DFT results

crystal, method, remark, standard redox potential (vs. SHE) [V]
aqueous half-reaction [WO2F2(OH)(H2O)]⁻ + H⁺ + e⁻ ⇌ [WOF2(OH)2]⁻ + H2O, ωB97M-V/SMD//B3LYP-D4 with 12 explicit outer waters, the method's mean absolute error on like measurements is 0.19 V, -0.57